Simulation summary

r2SCAN+SOC run on ordered Mg3In0.75Ga0.25 in P4/mmm, #123 (remark: doubtful) finished: N(E) within ~0.4 eV of E_F = 0.350 states/eV per atom
HSE12s run on rock-salt scandium monosulphide, substitutional Li on the Sc site, with 25% lithium finished: N(E) within ~0.4 eV of E_F = 0.211 states/eV per atom
AM05 run on NbRhCu4 in F-43m, neutral Cu vacancy, 24-atom cell finished: N(E) within ~0.4 eV of E_F = 0.445 states/eV per atom
LDA run on CoGa2 in P4/mmm finished: N(E) within ~0.4 eV of E_F = 0.526 states/eV per atom
r²SCAN run on MgCu2SnSe4 in P-42m, #111 (remark: doubtful: the average over energy may be far from the value at the Fermi level itself, and can even change the other way) finished: N(E) within ~0.4 eV of E_F = 0.227 states/eV per atom
LDA run on Sc3HfC2Sb2 in P3m1, #156, substitutional Zr on the Sc site (site 2 of 3), 1 of 12 replaced finished: N(E) within ~0.4 eV of E_F = 0.457 states/eV per atom
HSE12s run on Ba2Au4Ga3Sb in C222, #21 finished: N(E) within ~0.4 eV of E_F = 0.424 states/eV per atom
LDA run on TiSnSe2Te2 in P2/m, #10, neutral Sn-on-Ti antisite, 24-site supercell finished: N(E) within ~0.4 eV of E_F = 0.470 states/eV per atom
r²SCAN run on Fe5Co6Si in Immm, neutral Fe vacancy (site 2 of 3), 24-atom cell finished: N(E) within ~0.4 eV of E_F = 0.376 states/eV per atom, spin polarisation near the Fermi level = -13.89 %, cell spin magnetic moment = 44.16 μ_B, maximum site-projected spin moment = 3.060 μ_B
HSE run on LaPdAl11 in C2/m, Cu substituting for Pd, 1 in 4 finished: N(E) within ~0.4 eV of E_F = 0.378 states/eV per atom
r²SCAN run on ZrNi4Ga in F-43m, neutral Ga vacancy, 24-atom cell finished: N(E) within ~0.4 eV of E_F = 0.793 states/eV per atom
r2SCAN+SOC run on H-phase Ti2AlC, substitutional Ag on the Al site, 1 of 8 replaced finished: N(E) within ~0.4 eV of E_F = 0.455 states/eV per atom
LDA (VWN) run on Ca3InO in Pm-3m, #221 finished: N(E) within ~0.4 eV of E_F = 0.562 states/eV per atom
GGA-PBEsol run on W3B2 in P4/mbm, #127 finished: N(E) within ~0.4 eV of E_F = 0.436 states/eV per atom
r²SCAN run on Mn4Co3 in R-3 finished: N(E) within ~0.4 eV of E_F = 0.795 states/eV per atom, spin polarisation near the Fermi level = 57.06 %, maximum site-projected spin moment = 3.633 μ_B
r²SCAN run on Mg9LaY2 in R-3m, #166 finished: N(E) within ~0.4 eV of E_F = 0.807 states/eV per atom
HSE run on Ti4CrAlC2 in P-6m2, #187 finished: N(E) within ~0.4 eV of E_F = 0.369 states/eV per atom, spin polarisation near the Fermi level = 28.87 %, maximum site-projected spin moment = 4.284 μ_B
GGA-PBEsol run on UFe8Al4 in I4/mmm, #139 (remark: doubtful) finished: N(E) within ~0.4 eV of E_F = 1.115 states/eV per atom, spin polarisation near the Fermi level = -18.51 %, maximum site-projected spin moment = 1.718 μ_B
TM run on Al4Zr2C5 in R-3m, #166 finished: N(E) within ~0.4 eV of E_F = 0.169 states/eV per atom
SCAN+rVV10 run on Y2AgNi3Ge4 in C222, #21, substitutional Si on the Ge site (site 2 of 3), 1 of 12 replaced finished: N(E) within ~0.4 eV of E_F = 0.439 states/eV per atom
GGA-PBEsol run on BaPd2Al3 in P6/mmm, Ni substituting for Pd, 1 in 12 finished: N(E) within ~0.4 eV of E_F = 0.628 states/eV per atom
HSE run on La3Pt2NiIn3 in P31m, neutral In vacancy, 27-atom cell (remark: doubtful: the average over energy may be far from the value at the Fermi level itself, and can even change the other way) finished: N(E) within ~0.4 eV of E_F = 0.552 states/eV per atom
r2SCAN+rVV10+SOC run on HfTaSe3Te in P3m1, #156, substitutional I on the Te site, 1 of 4 replaced finished: N(E) within ~0.4 eV of E_F = 0.328 states/eV per atom
r2SCAN+SOC run on ZrRuSb in F-43m, #216, substitutional Pb on the Sb site, with 25% lead finished: N(E) within ~0.4 eV of E_F = 1.092 states/eV per atom
LAK run on Ca2Pd3Zn in R-3m, #166, neutral Ca vacancy defect, 24-site supercell finished: N(E) within ~0.4 eV of E_F = 0.325 states/eV per atom
r²SCAN run on Cu9Zn2Ge in P4/mmm, #123, neutral B interstitial, 48-site supercell finished: N(E) within ~0.4 eV of E_F = 0.251 states/eV per atom
HSE06+D3(BJ) run on InSbSe4 in P2/m, #10 finished: N(E) within ~0.4 eV of E_F = 0.421 states/eV per atom
GGA-PBEsol run on Pt4NiCu11 in Fmmm, #69, neutral Cu vacancy defect (site 3 of 5), 32-site supercell finished: N(E) within ~0.4 eV of E_F = 0.692 states/eV per atom
HSE run on Y4Ga2O in I4/mmm, #139, neutral Y-on-Ga antisite, 35-site supercell finished: N(E) within ~0.4 eV of E_F = 0.454 states/eV per atom
OFR2 run on SrCaGaSi in Amm2, #38 finished: N(E) within ~0.4 eV of E_F = 0.391 states/eV per atom
GGA-PBEsol run on Y2AgAl8 in Cmmm, Sn substituting for Al (site 2 of 3), 1 in 24 finished: N(E) within ~0.4 eV of E_F = 0.382 states/eV per atom
HSE12s run on NbWMo2Se8 in Cm, #8, neutral H interstitial, 24-site supercell finished: N(E) within ~0.4 eV of E_F = 0.254 states/eV per atom